Calculated properties

Calculations on an O atom (bonded to 2 Ga and 1 Zn; 3.97 Å from the defect) at interstitial H (charge +1; as a hydroxyl; nearest metals Zn at 2.3 Å, Zn at 2.4 Å, Ga at 2.8 Å, Zn at 3.1 Å and Ga at 3.2 Å) in non-crystalline In–Ga–Zn oxide with [In]:[Ga]:[Zn] = 1:1:2 with HSE06 on r²SCAN geometries (remark: such values missed their lab check; a learned potential made the glass) yield a C_Q (e²qQ/h) of ¹⁷O of 5.44 MHz. Calculations on the reaction SiHCl3* → SiHCl2* + Cl* on Si-terminated NiSi2(111) precovered with 1.7 PF3 per nm² (1.15 nm² cell) with harmonic transition-state theory on r²SCAN+rVV10//rev-vdW-DF2 (remark: the same calculation in rev-vdW-DF2 missed its lab check on clean surfaces' barriers; DFT didn't follow the whole path) yield a log10 of the rate constant of the forward reaction in s⁻¹ at 200 °C of 6.3, a log10 of the rate constant of the forward reaction in s⁻¹ at 300 °C of 7.4, a log10 of the rate constant of the forward reaction in s⁻¹ at 400 °C of 8.1 and a log10 of the probability of reaction per impinging gas molecule at 300 °C, provided the layer does not block it of -5.1.